[G0W0 from r2SCAN + r2SCAN relaxation energies] monoclinic HfO2 (P21/c), interstitial Ar (remark: the carriers may be the host's own; a lower state may be missing; the host's gap may be too narrow; the carriers probably lie mostly on the host's atoms; not converged with the cell's size; not checked against measurements): transition level ε(2+/0) measured from the VBM = 1.67 eV, transition level ε(0/-) measured from the VBM = 5.80 eV
[r2SCAN+rVV10 with spin–orbit coupling] Ni on Se's site in free-standing monolayer InSe (remark: the same atoms are lower as another defect; such values missed their lab check): transition level ε(+/0) measured from the VBM = -0.07 eV, transition level ε(+/0) measured down from the CBM = 2.12 eV, (+1/0) transition level referenced to vacuum = -6.31 eV, transition level ε(0/-) measured from the VBM = 2.02 eV, transition level ε(0/-) measured down from the CBM = 0.03 eV, (0/-1) transition level referenced to vacuum = -4.22 eV
[HSE06 on r2SCAN geometries] one excess Au atom in hydrogenated a-Si with 10% H, energetically preferred site of each cell, arithmetic mean over cells (remark: not checked against measurements; a learned potential made the glass): transition level ε(+/-) measured from the VBM = 0.71 eV
[rev-vdW-DF2] W-substitutional Cd in freestanding ML 2H-WSe2 (remark: such values missed their lab check): transition level ε(-/2-) measured from the VBM = 1.83 eV, transition level ε(-/2-) measured down from the CBM = -0.23 eV, (-1/-2) transition level referenced to vacuum = -3.48 eV
[HSE06] N_O in amorphous In-Ga oxide (In:Ga = 1:1), O site, d(Ga–O) = 1.88, 1.90 Å and d(In–O) = 2.18 Å in the defect-free cell (remark: a learned potential made the glass; not checked against measurements, and a related check on crystals missed; one site in one model; may include the glass's own relaxation): transition level ε(+/-) measured from the VBM = 1.93 eV
[r2SCAN+rVV10] 1T-SnS2 (monolayer, free-standing), defect: Cu adatom (remark: such values missed their lab check): transition level ε(2+/+) measured from the VBM = -0.77 eV, transition level ε(2+/+) measured down from the CBM = 2.73 eV, (+2/+1) transition level referenced to vacuum = -7.89 eV, transition level ε(+/0) measured from the VBM = 1.22 eV, transition level ε(+/0) measured down from the CBM = 0.74 eV, (+1/0) transition level referenced to vacuum = -5.90 eV
[DD-r2SCAN] monoclinic zirconium oxide, Co_Zr, net magnetization 5 μB (q = 0), 4 μB (q = -1): transition level ε(0/-) measured from the VBM = 1.34 eV, transition level ε(0/-) measured down from the CBM = 4.67 eV
[r2SCAN] hafnium zirconate (HfZrO4) (Pc), V_Zr–H_i pair, ordered alloy, lowest-energy configuration for each charge state (remark: not checked against measurements): transition level ε(-/3-) measured from the VBM = 0.82 eV, linear pressure coefficient of ε(-1/-3) − E_VBM = 6 meV/GPa, pressure coefficient of EC − ε(-1/-3) = 7 meV/GPa
[r2SCAN+rVV10] F adatom on free-standing monolayer SnO (remark: one charge is never the lowest in HSE06 (negative U); such values missed their lab check): transition level ε(+/0) measured from the VBM = 1.33 eV, transition level ε(+/0) measured down from the CBM = 2.08 eV, (+1/0) transition level referenced to vacuum = -4.52 eV, transition level ε(0/-) measured from the VBM = 0.90 eV, transition level ε(0/-) measured down from the CBM = 2.51 eV, (0/-1) transition level referenced to vacuum = -4.95 eV
[r2SCAN+rVV10 with spin–orbit coupling] Fe-doped 2H-WS2 monolayer (free-standing) with Fe replacing W and a neighbouring adsorbed H atom (remark: such values missed their lab check): transition level ε(+/0) measured from the VBM = 0.13 eV, transition level ε(+/0) measured down from the CBM = 1.58 eV, (+1/0) transition level referenced to vacuum = -5.59 eV, transition level ε(0/-) measured from the VBM = 1.17 eV, transition level ε(0/-) measured down from the CBM = 0.54 eV, (0/-1) transition level referenced to vacuum = -4.56 eV
[HSE06] an adatom of Pd on free-standing monolayer PdS2 (pentagonal) (remark: such values missed their lab check): transition level ε(+/0) measured from the VBM = 0.27 eV, transition level ε(+/0) measured down from the CBM = 1.92 eV, (+1/0) transition level referenced to vacuum = -5.94 eV
[dielectric-dependent range-separated hybrid r2SCAN] Zn replacing one Ge atom in isolated 1L puckered GeS (remark: the defect holds the carrier little better than the perfect sheet does; a charge is only barely stable; such values missed their lab check): transition level ε(0/-) measured from the VBM = 3.13 eV, transition level ε(0/-) measured down from the CBM = 0.33 eV, (0/-1) transition level referenced to vacuum = -3.02 eV
[r2SCAN with HSE06 band edges] beta-gallia, Mo_Ga, Wyckoff position 4i, 4-fold coordinated by O, average bond length 1.85 Å (remark: less sure for a partly filled d or f shell; the host's gap may be too narrow): transition level ε(2+/+) measured from the VBM = 2.77 eV, transition level ε(2+/+) measured down from the CBM = 1.43 eV
[r2SCAN with HSE06 band edges] HfSiO4 (I41/amd), Ga on Hf's site (remark: a charge may not be stable; the host's gap may be too narrow; the carriers probably lie mostly on the host's atoms; this method missed its lab check): transition level ε(-/2-) measured from the VBM = 6.21 eV, transition level ε(-/2-) measured down from the CBM = 1.04 eV
[r2SCAN] an extra Mo atom in phosphosilicate glass with one P to eight Si, mean over cells' lowest sites (remark: not checked against measurements; the glass is a bond-switching model): transition level ε(3+/2+) measured from the VBM = 0.65 eV, transition level ε(2+/+) measured from the VBM = 2.20 eV, transition level ε(+/0) measured from the VBM = 2.34 eV
[r2SCAN] disilicon dinitride oxide (Si2N2O) (Cmc21), V_Si, total spin moment of 0 μB in the -2 charge state and 1 μB in the -3 charge state, with a metastable structure in the -3 charge state (remark: this method missed its lab check): transition level ε(2-/3-) measured from the VBM = 3.02 eV, transition level ε(2-/3-) measured down from the CBM = 2.61 eV
[DD-RSH-CAM] ZnTe (F-43m), B on Zn's site (remark: spin-orbit coupling matters here, and is left out; this method missed its lab check): transition level ε(+/-) measured from the VBM = 2.03 eV, transition level ε(+/-) measured down from the CBM = 0.78 eV
[HSE06] low quartz (silicon(IV) oxide), Se_O, total spin moment of 2 μB in the +2 charge state and 1 μB in the +1 charge state, with a metastable structure in the +1 charge state (remark: the spin is unsure): transition level ε(2+/+) measured from the VBM = 1.65 eV, transition level ε(2+/+) measured down from the CBM = 6.17 eV
[G0W0 from r2SCAN + r2SCAN relaxation energies] anatase TiO2 (I41/amd), Br on O's site (remark: the host's gap is unsure; not converged with the cell's size; not checked against measurements): transition level ε(5+/3+) measured from the VBM = 0.90 eV
[HSE06] Ge replacing one Sn atom in isolated 1L puckered SnS (remark: the defect holds the carrier little better than the perfect sheet does; an unsure charge correction; such values missed their lab check): transition level ε(2+/0) measured from the VBM = 0.10 eV, transition level ε(2+/0) measured down from the CBM = 2.14 eV, (+2/0) transition level referenced to vacuum = -5.12 eV
[DD-r2SCAN] 3C-carborundum (F-43m), Ni_Si, lowest formation energy configuration for each q (remark: not checked against measurements): transition level ε(0/-) measured from the VBM = 1.08 eV, linear pressure coefficient of ε(0/-1) − E_VBM = 8 meV/GPa, pressure coefficient of EC − ε(0/-1) = -9 meV/GPa
[DD-RSH-CAM] silicon carbodiimide nitride (Si2CN4) (Aea2), B_i (remark: a lower state may be missing; this method missed its lab check): transition level ε(-/2-) measured from the VBM = 5.48 eV, transition level ε(-/2-) measured down from the CBM = 1.99 eV
[DD-RSH-CAM] C (Fd-3m), Hf on C's site (remark: not converged with the cell's size; spin-orbit coupling matters here, and is left out; less sure for a partly filled d or f shell): transition level ε(0/-) measured from the VBM = 5.08 eV, transition level ε(0/-) measured down from the CBM = 0.48 eV
[r2SCAN with HSE06 band edges] ScAl7N8 (Cm), Cl_N, ordered alloy, Wyckoff position 2a, coordinated by 4 Al at an average distance of 1.94 Å (remark: not converged with the cell's size; a charge may not be stable; the host's gap may be too narrow): transition level ε(0/-) measured from the VBM = 5.21 eV, transition level ε(0/-) measured down from the CBM = 0.14 eV
[DD-RSH-CAM] tetraboron carbide (B4C) (Cm), Cu_i (remark: a lower state may be missing; less sure for a partly filled d or f shell; this method missed its lab check): transition level ε(+/-) measured from the VBM = 3.06 eV, transition level ε(+/-) measured down from the CBM = 0.95 eV
[r2SCAN] diamond-cubic Ge (Fd-3m), N on Ge's site next to Si on Ge's site, net spin 1 μB at charge 0 and 0 μB at charge -1 (remark: this method missed its lab check): transition level ε(0/-) measured from the VBM = 0.13 eV, transition level ε(0/-) measured down from the CBM = 0.31 eV
[r2SCAN+rVV10 with HSE06 band edges] In4AsP3 (P-43m), B_P, ordered alloy: transition level ε(-/2-) measured from the VBM = 0.59 eV, transition level ε(-/2-) measured down from the CBM = 0.56 eV
[G0W0 from r2SCAN + r2SCAN relaxation energies] ferroelectric lithium metaniobate (R3c), Ni_i (remark: a lower state may be missing; less sure for a partly filled d or f shell; a charge may not be stable; the host's gap is unsure; not converged with the cell's size; not checked against measurements): transition level ε(+/0) measured from the VBM = 4.27 eV
[DD-RSH-CAM] 2H-molybdenum(IV) sulfide, vanadium dopant on a Mo site (remark: less sure for a partly filled d or f shell; this method missed its lab check): transition level ε(0/-) measured from the VBM = 0.23 eV, transition level ε(0/-) measured down from the CBM = 1.24 eV
[r2SCAN with HSE06 band edges] rutile tin(IV) oxide (P42/mnm), Mo_Sn (remark: less sure for a partly filled d or f shell; the host's gap may be too narrow): transition level ε(2+/+) measured from the VBM = 1.45 eV, transition level ε(2+/+) measured down from the CBM = 1.40 eV
[r2SCAN+rVV10 with spin–orbit coupling] I substituting for N in free-standing single-layer h-BN (remark: such values missed their lab check): transition level ε(2+/+) measured from the VBM = -1.11 eV, (+2/+1) transition level referenced to vacuum = -7.15 eV, transition level ε(+/0) measured from the VBM = -0.14 eV, (+1/0) transition level referenced to vacuum = -6.18 eV, transition level ε(0/-) measured from the VBM = 4.61 eV, (0/-1) transition level referenced to vacuum = -1.43 eV
[r2SCAN+rVV10 on r2SCAN geometries] an extra Cu atom in amorphous sp²-bonded BN, mean over cells' lowest sites (remark: not checked against measurements; the glass is a bond-switching model; the guest binds to a flaw of the glass in some cells; a charge between them is left out, as it didn't stay on the guest): transition level ε(+/-) measured from the VBM = 1.70 eV